DFT results

Formula; Symmetry; System; Method; Remark; Result
EtSH adsorbed on bare Pt(111); -; coverage 0.94 per nm², intact; r²SCAN+rVV10; -; "surface preparation energy (distortion to the adsorption geometry) 0.09 eV; adsorbate distortion energy 0.05 eV; E_int between the deformed adsorbate and surface -1.86 eV; nonlocal dispersion component of E_ads -0.42 eV"
a-InGaZnO4 (cooling rate 3 K/ps); -; "Ga atom (bonded to 4 O; 3.55 Å from the defect) at interstitial H (charge +1; as a hydroxyl; nearest metals Zn at 2.4 Å, In at 2.6 Å, In at 2.7 Å, Zn at 2.9 Å and Zn at 3.0 Å)"; HSE06 on r²SCAN geometries; "such values missed their lab check; a learned potential made the glass"; ⁷¹Ga QCC (C_Q) -17.9 MHz
clean Co(0001); -; "surface Co atom (bonded to 9 Co, and to F of the adsorbate; level with the adsorbate-free surface's top heavy atom; one of 6 alike) beside reacted NF3 (split into N (on Co) and 3 × F (on Co)), coverage 1.19 × 10¹⁴ cm⁻²"; r²SCAN+rVV10; other products may be lower; "minimum Co–Co bond length 2.40 angstrom; longest Co–Co bond 2.57 angstrom; Co(surface)-F(adsorbate) bond distance 2.01 angstrom"
gas-phase dissociative electron attachment e⁻ + Ta(O)H(OiPr)2 → Ta(O)H(OiPr) + OiPr⁻; -; -; ωB97M-V//ωB97X-D3(BJ); not checked against measurements; thermochemical threshold at 0 K 3.70 eV
LaLuO3 with the perovskite structure; -; (001) epilayer with -2% biaxial strain, sp. gr. P21/m; r²SCAN+rVV10; not checked against measurements; "ECoN(Lu) 6; largest deviation of Lu from its ideal lattice site 0.00 angstrom; largest deviation of O from its ideal lattice site 0.74 angstrom"
clean Y2O3(111), bixbyite (D5_3) structure; -; top Y atom (originally bonded to 5 O) carrying 1 OCH3 (the surface has 1 H on its O atoms), surface unit cell of 1.94 nm²; r²SCAN+rVV10; a state may be metastable; "Bader atomic charge of Y 2.21 e; total ligand charge from Bader analysis -0.76 e; outward displacement of the Y atom 0.12 angstrom; d_min(Y–surface) 2.17 angstrom; CN of Y to the surface (remaining bonds, excluding ligands) 5"
NH3 adsorbed on Ru(10-15); -; 1.35 nm² surface supercell; RPBE//rev-vdW-DF2; -; "average E_ads at 0.7 adsorbates/nm², negative for exothermic adsorption -0.85 eV; average E_ads at 3.0 adsorbates/nm², negative for exothermic adsorption -0.64 eV; average E_ads at 4.4 adsorbates/nm², negative for exothermic adsorption -0.50 eV; average E_ads at 5.9 adsorbates/nm², negative for exothermic adsorption -0.41 eV"
Mo(110)/w-Al0.67Sc0.33N(0001)/Mo(110) capacitor in short circuit; -; 6 cation layers, cation-ordered alloy with the minority species in zigzag chains, body-centered cubic Mo strained into lattice match with the film, sharp-interface monodomain model; LDA on r²SCAN+rVV10 geometries; "the same calculation in r2SCAN+rVV10 missed its lab check; the film is so thin that its interfaces distort its middle; includes any change in the interface's bonding"; n-type SBH difference between polarization states (away from minus toward the electrode) -0.45 eV
Al(EtCp)(CH3)2 adsorbed on Al-terminated RuAl(100); -; -; r²SCAN+rVV10//rev-vdW-DF2; the same calculation in rev-vdW-DF2 missed its lab check on binding energies; "free energy of adsorption with harmonic vibrational contributions at 200 °C and 10 Pa -0.24 eV; free energy of adsorption with harmonic vibrational contributions at 300 °C and 10 Pa 0.09 eV; free energy of adsorption with harmonic vibrational contributions at 400 °C and 10 Pa 0.40 eV"
bare W(110); -; "MoO2Cl2 adsorbed on a full inhibitor layer of acetylacetone (enol) (bound by Hacac → C5H7O2* + ½ H2; 2.7 per nm²), less one molecule per cell,, 1.48 nm² cell"; r²SCAN+rVV10; not checked against measurements; non-dissociative adsorption energy (negative if bound) -5.54 eV
O_i point defect near the interface of a-SiO2 on a-InGaZnO4; -; 6.2 Å inside amorphous InGaZnO4 from interface 2, coordinated by 1 In, 1 O and 1 Zn in the +2 charge state and by 2 Ga, 1 In and 1 Zn in the -2 state; TASK; "one site in one model; a metastable level in HSE06; the glass itself may hold the carrier; includes a wider rearrangement of the stack; not converged with the cell's size; its depth differs with its charge; the same calculation in HSE06 missed its lab check"; (-1/-2) charge transition level above the VBM of amorphous InGaZnO4 0.74 eV
wurtzite ZnO; P63mc; Cr migration by the interstitial mechanism, path: the lowest for long-range travel within one plane, charge +3; HSE; not checked against measurements; "migration energy barrier 1.29 eV; activation volume for migration (positive when the barrier increases with pressure) 6.7 Å³"